Simulation summary

CuNbS3 in No. 62 (start: r²SCAN) was studied in G0W0 from r2SCAN, where its least direct gap by G0W0 from r2SCAN equals 0.69 eV and its excess of the least direct gap over the band gap by G0W0 from r2SCAN equals 0.02 eV.